{"formula": "PtSrZn(112̄0)", "sg": "P6̄m2, no. 187", "case": "6.5 Å slab", "xc": "HSE", "remark": "doubtful: it includes the strain energy of another functional's geometry", "surface energy [J/m2]": 0.9}
{"formula": "Bi₃PS₃(010)", "sg": "P2₁/m, no. 11", "case": "10.2 Å slab", "xc": "r²SCAN", "remark": "doubtful: it includes the strain energy of another functional's geometry", "surface energy [J/m2]": 0.5}
{"formula": "La₃Pd(110)", "sg": "Cmcm, no. 63", "case": "7.3 Å slab", "xc": "r2SCAN+SOC", "surface energy [J/m2]": 0.9}
{"formula": "NbO₆Ta₂(101)", "sg": "P4₂/mnm, no. 136", "case": "8.6 Å slab", "xc": "r²SCAN", "surface energy [J/m2]": 1.8}
{"formula": "PoSn(110)", "sg": "F4̄3m, no. 216", "case": "7.6 Å slab", "xc": "PET-MAD-S 1.6 (machine-learned potential)", "surface energy [J/m2]": 0.1}
{"formula": "Ag₇Cu₂(101̄1)", "sg": "R3̄, no. 148", "case": "8.3 Å slab", "xc": "r²SCAN", "surface energy [J/m2]": 1.1}
{"formula": "V4MoPt5", "sg": "P4/mmm", "case": "(110) surface, 5.7 Å film", "xc": "vdW-DF-C09", "remark": "doubtful: it includes the strain energy of another functional's geometry", "surface energy [J/m2]": 3.3}
{"formula": "CoPtZr₄(101)", "sg": "P4/mcc, no. 124", "case": "8.3 Å slab", "xc": "r²SCAN", "surface energy [J/m2]": 1.8}
{"formula": "Au₃Ca₄Rh(101̄0)", "sg": "R3̄m, no. 166", "case": "7.2 Å slab", "xc": "r2SCAN+D3(BJ)+SOC", "remark": "doubtful: it includes the strain energy of another functional's geometry", "surface energy [J/m2]": 1.1}
{"formula": "MgPb2Sn2S5", "sg": "R3m", "case": "(11-20) surface, 6.0 Å film", "xc": "MACE-MPA-0 (machine-learned potential)", "surface energy [J/m2]": 0.4}
{"formula": "YSc2S3", "sg": "P-3m1", "case": "(11-20) surface, 3.7 Å film", "xc": "SOGGA", "remark": "doubtful: it includes the strain energy of another functional's geometry", "surface energy [J/m2]": 1.2}
{"formula": "V3Mo", "sg": "Cmcm", "case": "(001) surface, 4.3 Å film", "xc": "DFT-LDA", "remark": "doubtful: it includes the strain energy of another functional's geometry", "surface energy [J/m2]": 3.0}
{"formula": "InLa₃Ru(101̄0)", "sg": "P6₃/mmc, no. 194", "case": "13.0 Å slab", "xc": "HSE", "remark": "doubtful: it includes the strain energy of another functional's geometry", "surface energy [J/m2]": 0.6}
{"formula": "Br₃ClCs₂Hg(100)", "sg": "Immm, no. 71", "case": "13.6 Å slab", "xc": "PET-OMAD-S+D3(BJ) (machine-learned potential)", "surface energy [J/m2]": 0.3}
{"formula": "CsAuH3", "sg": "I4/mmm", "case": "(100) surface, 9.3 Å film", "xc": "HSE", "surface energy [J/m2]": 0.1}
{"formula": "praseodymium arsenate(001)", "sg": "I4₁/a, no. 88", "case": "11.5 Å slab", "xc": "MACE-MPA-0+D3(BJ) (machine-learned potential)", "surface energy [J/m2]": 1.0}